DFT results

Within RPBE//rev-vdW-DF2, the reaction Al(CH3CH(CH2)CH3)(Cp)* → Al(CH3CH(CH2)CH3)* + (Cp)* on Al/Cu-terminated θ-CuAl2(101) is found to have a transition-state energy relative to the adsorbed reactant of 0.16 eV.
Within r2SCAN+rVV10 + harmonic transition-state theory on rescaled rev-vdW-DF2 geometries and vibrations, Cl in-diffusion at Si-terminated NbSi2(10-12) (chlorine coverage 1.0 nm⁻², from the most favorable site on the surface to the most favorable one at most 2.15 Å beneath it) (remark: not checked against measurements; a host atom moved far off its site; a lower route may have been missed; rough, as the saddle is mainly a motion of other atoms) is found to have a decadic logarithm of the 200 °C rate coefficient in s⁻¹ of -63.8, a decadic logarithm of the 300 °C rate coefficient in s⁻¹ of -50.5 and a decadic logarithm of the 400 °C rate coefficient in s⁻¹ of -41.2.